DFT results

MACE-MPA-0 (machine-learned potential) gives rhombohedral GaBPAs (space group R3m) a bulk modulus K of 89 GPa.
MACE-MPA-0 (machine-learned potential) predicts that monoclinic CoNi$_5$Al$_6$ (space group P2/m) (-2.4% equibiaxial strain in (001), other strain components zero) has a strain energy per atom of 18.70 meV/atom and an average of the two in-plane principal stresses (tension taken as positive) of -11.17 GPa.